Calculated properties

Task: estimate the DFT (r2SCAN) result for Lu2Sc4Al2N in I4/mmm, tetragonal.
Answer: polycrystalline transverse sound velocity 3.151 km/s and θD^el 380.7 K

Task: estimate the PET-OMAD-S+D3(BJ) (machine-learned potential) result for La8P8Se7S in Pm, monoclinic.
Answer: polycrystalline transverse sound velocity 2.069 km/s and θD^el 241.6 K

Q: What does PET-MAD-S 1.6 (machine-learned potential) give for Ba6Sr5CaMg4 in C2/m, monoclinic?
A: The polycrystalline transverse sound velocity is 1.665 km/s and the θD^el is 149.1 K.

Task: estimate the DFT (PBEsol) result for Ca4Zn2N2BiSb in I4/mmm, tetragonal.
Answer: polycrystalline transverse sound velocity 2.932 km/s and θD^el 356.7 K

Q: What does EAM (force field) give for Ti2Pt2Co3Cu in Pm, monoclinic?
A: The polycrystalline transverse sound velocity is 1.948 km/s and the θD^el is 275.7 K.

Task: estimate the Stillinger-Weber (force field) result for Hg4Zn3Cd3S6Te4 in Cm, monoclinic.
Answer: polycrystalline transverse sound velocity 1.947 km/s and θD^el 218.0 K

Task: estimate the SevenNet-l3i5 (machine-learned potential) result for Sr2YScAu4Zn4 in C2/m, monoclinic.
Answer: polycrystalline transverse sound velocity 1.369 km/s and θD^el 161.8 K

Q: What does EAM (force field) give for Ni4Au2CuAg2 in C2/m, monoclinic?
A: The polycrystalline transverse sound velocity is 1.562 km/s and the θD^el is 218.1 K.

Task: estimate the MACE-MPA-0 (machine-learned potential) result for Hf5ZrC3O2 in P1, triclinic.
Answer: polycrystalline transverse sound velocity 2.974 km/s and θD^el 416.1 K

Task: estimate the DFT (PBEsol) result for Y2Ti2Ga2B in C2/m, monoclinic.
Answer: polycrystalline transverse sound velocity 2.757 km/s and θD^el 341.1 K

Task: estimate the PET-OMat-S (machine-learned potential) result for Na4Y2ScInSe8 in C2/m.
Answer: polycrystalline transverse sound velocity 2.275 km/s and θD^el 256.6 K

Q: What does GFN1-xTB (tight binding) give for PbSiGe6 in I-4, tetragonal?
A: The polycrystalline transverse sound velocity is 2.340 km/s and the θD^el is 263.8 K.

Task: estimate the DFT (r2SCAN) result for Li2CaY3S6 in C2/m, monoclinic.
Answer: polycrystalline transverse sound velocity 3.446 km/s and θD^el 411.7 K

Q: What does DFT (LDA) give for Fe12Co3Ni in Pm-3m, cubic?
A: The polycrystalline transverse sound velocity is 3.465 km/s and the θD^el is 524.9 K.

Task: estimate the PET-OMat-S (machine-learned potential) result for Mn9SiGe2 in P-3m1, trigonal.
Answer: polycrystalline transverse sound velocity 3.008 km/s and θD^el 436.5 K

Q: What does PET-MAD-S 1.6 (machine-learned potential) give for TaV2N3 in R32, rhombohedral?
A: The polycrystalline transverse sound velocity is 5.049 km/s and the θD^el is 785.0 K.

Task: estimate the MACE-MPA-0 (machine-learned potential) result for TiV7O16 in P1.
Answer: polycrystalline transverse sound velocity 3.833 km/s and θD^el 577.9 K

Q: What does SevenNet-0 (machine-learned potential) give for FeRuCo8Cu6 in Fmmm?
A: The polycrystalline transverse sound velocity is 2.168 km/s and the θD^el is 322.5 K.

Q: What does DFT (PBEsol) give for YLuSi2 in Pm, monoclinic?
A: The polycrystalline transverse sound velocity is 3.291 km/s and the θD^el is 397.5 K.

Q: What does SevenNet-l3i5 (machine-learned potential) give for CaMg3O8 in R-3?
A: The polycrystalline transverse sound velocity is 4.198 km/s and the θD^el is 633.8 K.

Task: estimate the SevenNet-0 (machine-learned potential) result for Sc6Co3AsP2 in C2, monoclinic.
Answer: polycrystalline transverse sound velocity 2.341 km/s and θD^el 305.7 K

Task: estimate the PET-OMat-S (machine-learned potential) result for CoMg7Zn in P-6, hexagonal.
Answer: polycrystalline transverse sound velocity 2.841 km/s and θD^el 349.0 K

Task: estimate the DFT (PBEsol) result for CaPb4S5 in Immm, orthorhombic.
Answer: polycrystalline transverse sound velocity 2.199 km/s and θD^el 248.7 K

Task: estimate the DFT (PBEsol) result for MnFeHfSi2 in I-4m2.
Answer: polycrystalline transverse sound velocity 3.182 km/s and θD^el 443.9 K